Simulation summary

compound & symmetry & theory & result \\
\hline
Na$_{7}$BiO$_{6}$ & C2/m & r2SCAN shifted to the HSE06 gap & n (λ = 589 nm, E at 14° to a) 1.84; refractive index n along [010] at λ = 589 nm 1.85; n(589 nm) at 45° from c 1.86 \\
Cs2Pa3NpO12 & R-3m & r2SCAN shifted to the HSE06 gap+SOC & index of refraction at 589 nm for light polarized perpendicular to the c-axis 1.99; c-axis refractive index at 589 nm 2.01 \\